reactant complex of the gas-phase abstraction Rh(Me-amd)(CO)2 + Br → Rh(CH3NC(CH2)NCH3)(CO)2 + HBr, doublet; Me-amd: N,N'-dimethylacetamidinate; PBE0-D3(BJ)//ωB97X-D3(BJ) (remark: not checked against measurements); enthalpy at 298 K relative to the separated reactants: -143.3 kJ/mol
pre-reactive complex for the protonolysis reaction Al(CH₃)(NH₂)Cl + NH₃ → Al(NH₂)₂Cl + CH₄ in the gas phase, spin multiplicity 1; ωB97M-V//ωB97X-D3(BJ) (remark: not checked against measurements); enthalpy at 298 K relative to the separated reactants: -103.2 kJ/mol
pre-reactive complex for gas-phase ligand exchange between Nb(CH₃)F₄ and Al(CH₃)₃ to form Nb(CH₃)₂F₃ and Al(CH₃)₂F, spin multiplicity 1; PBE0-D3(BJ)//ωB97X-D3(BJ) (remark: not checked against measurements); enthalpy at 298 K relative to the separated reactants: -41.6 kJ/mol
reactant complex of the gas-phase protolysis Pt(MeCp)(CH3)F2 + HF → Pt(MeCp)F3 + CH4, spin multiplicity 1; PW6B95-D3(BJ)//ωB97X-D3(BJ) (remark: not checked against measurements); enthalpy at 298 K relative to the separated reactants: -63.8 kJ/mol
reactant-complex minimum on the gas-phase potential energy surface for the protolysis TiI₄ + CH₃C(O)OH → Ti(CH₃C(O)O)I3 + HI, spin multiplicity 1; PBE0-D3(BJ)//ωB97X-D3(BJ) (remark: not checked against measurements); enthalpy at 298 K relative to the separated reactants: -45.6 kJ/mol
reactant complex of the gas-phase abstraction Ru(CH2CHCHCH2)(PhEt) + Br → Ru(cyclo[C(CHCH3)CHCHCHCHCH])(CH2CHCHCH2) + HBr, doublet; PhEt: ethylbenzene; r2SCAN-D4//ωB97X-D3(BJ) (remark: not checked against measurements); enthalpy at 298 K relative to the separated reactants: -133.3 kJ/mol
reactant complex of the gas-phase abstraction Cu(P(CH3)3)(acac) + O → Cu(P(CH2)(CH3)2)(acac) + OH, triplet; acac: acetylacetonate; PBE0-D3(BJ)//ωB97X-D3(BJ) (remark: not checked against measurements); enthalpy at 298 K relative to the separated reactants: -169.0 kJ/mol
initial complex formed between SiCl(CH₃)₃ and GeH₂ in the gas phase en route to the insertion product CH₃GeH₂SiCl(CH₃)CH₃, spin multiplicity 1; PBE0-D3(BJ)//ωB97X-D3(BJ) (remark: not checked against measurements); enthalpy at 298 K relative to the separated reactants: -48.6 kJ/mol
the reactant complex of the gas-phase abstraction HfCl4 + GeH3 → HfCl3 + GeH3Cl, doublet; r2SCAN-D4//ωB97X-D3(BJ) (remark: not checked against measurements; strong spin-orbit coupling is left out); enthalpy at 298 K relative to the separated reactants: -20.3 kJ/mol
an intermediate of the gas-phase silylation Cu(dmap)2 + SiHCl3 → Cu(SiCl3)(dmap) + Hdmap, doublet, whose only reacting bonds are the old Cu-O and the new H-O; Hdmap: 1-dimethylamino-2-propanol, dmap: 1-dimethylamino-2-propoxide; r2SCAN-D4//ωB97X-D3(BJ) (remark: not checked against measurements); enthalpy at 298 K relative to the separated reactants: 22.9 kJ/mol
the reactant complex of the gas-phase protolysis Zn(C2H5)2 + (CH3)3CNH2 → Zn((CH3)3CNH)(C2H5) + C2H6, singlet; PBE0-D3(BJ)//ωB97X-D3(BJ) (remark: not checked against measurements); enthalpy at 298 K relative to the separated reactants: -45.9 kJ/mol
the reactant complex of the gas-phase protolysis Al(CH3)3 + CH3SH → Al(CH3S)(CH3)2 + CH4, singlet; ωB97M-V//ωB97X-D3(BJ) (remark: not checked against measurements); enthalpy at 298 K relative to the separated reactants: -55.2 kJ/mol
pre-reactive complex for the protonolysis reaction RhF₅I + HI → RhF₄I₂ + HF in the gas phase, in the doublet electronic state; r2SCAN-D4//ωB97X-D3(BJ) (remark: not checked against measurements; spin-contaminated; a ground state's spin is unsure); enthalpy at 298 K relative to the separated reactants: -46.8 kJ/mol
product complex of the vapor-phase ligand redistribution InCl₃ + SiH(CH₃)₃ → InHCl₂ + SiCl(CH₃)₃, spin multiplicity 1; PBE0-D3(BJ)//ωB97X-D3(BJ) (remark: not checked against measurements); enthalpy at 298 K relative to the separated reactants: -75.0 kJ/mol
product complex of the vapor-phase ligand redistribution WOCl₄ + Ga(CH₃)₃ → WO(CH₃)Cl₃ + Ga(CH₃)₂Cl, spin multiplicity 1; PBE0-D3(BJ)//ωB97X-D3(BJ) (remark: not checked against measurements); enthalpy at 298 K relative to the separated reactants: -108.1 kJ/mol
the reactant complex of the gas-phase protolysis Hf(CH3O)2Cl2 + CH3OH → Hf(CH3O)3Cl + HCl, singlet; r2SCAN-D4//ωB97X-D3(BJ) (remark: not checked against measurements); enthalpy at 298 K relative to the separated reactants: -70.1 kJ/mol
pre-reactive complex for the protonolysis reaction GaF₃ + PH₃ → Ga(PH₂)F₂ + HF in the gas phase, spin multiplicity 1; r2SCAN-D4//ωB97X-D3(BJ) (remark: not checked against measurements); enthalpy at 298 K relative to the separated reactants: -93.5 kJ/mol
pre-reactive complex for the protonolysis reaction Al(CH₃)₃ + PH₃ → Al(CH₃)₂(PH₂) + CH₄ in the gas phase, spin multiplicity 1; r2SCAN-D4//ωB97X-D3(BJ) (remark: not checked against measurements); enthalpy at 298 K relative to the separated reactants: -45.3 kJ/mol
reactant complex of the gas-phase abstraction Cu(P(CH3)3)(acac) + NH2 → Cu(CH3C(O)CHC(CH2)O)(P(CH3)3) + NH3, doublet; acac: acetylacetonate; r2SCAN-D4//ωB97X-D3(BJ) (remark: not checked against measurements); enthalpy at 298 K relative to the separated reactants: -117.0 kJ/mol
product complex of the vapor-phase ligand redistribution AlH₂Cl + SiH₄ → AlH₃ + SiH₃Cl, spin multiplicity 1; r2SCAN-D4//ωB97X-D3(BJ) (remark: not checked against measurements); enthalpy at 298 K relative to the separated reactants: 44.9 kJ/mol
the product complex of the gas-phase protolysis Co(EtCp)2 + HCl → Co(EtCp)Cl + EtCpH, doublet; EtCpH: 1-ethylcyclopentadiene; r2SCAN-D4//ωB97X-D3(BJ) (remark: not checked against measurements); enthalpy at 298 K relative to the separated reactants: -41.6 kJ/mol
product complex of the gas-phase ligand exchange YCp3 + AlCl3 → YCp2Cl + AlCpCl2, spin multiplicity 1; ωB97M-V//ωB97X-D3(BJ) (remark: not checked against measurements); enthalpy at 298 K relative to the separated reactants: -138.0 kJ/mol
exit-channel complex of the protolysis PtF₆(g) + N₂H₄(g) → Pt(NH₂NH)F₅(g) + HF(g), spin triplet; PW6B95-D3(BJ)//ωB97X-D3(BJ) (remark: not checked against measurements; strong spin-orbit coupling is left out); enthalpy at 298 K relative to the separated reactants: -370.0 kJ/mol
pre-reactive complex for the protonolysis reaction Ti(OH)₂Br₂ + H₂O → Ti(OH)₃Br + HBr in the gas phase, spin multiplicity 1; PBE0-D3(BJ)//ωB97X-D3(BJ) (remark: not checked against measurements); enthalpy at 298 K relative to the separated reactants: -38.4 kJ/mol